Computed values

Mg5SrN2Sb2 [I4/mmm]; PET-OMAD-S (machine-learned potential); θD^el 442.1 K
TaTlNa2Se4 [I-42m]; DFT (r2SCAN); calculated direct gap Eg,dir 2.072 eV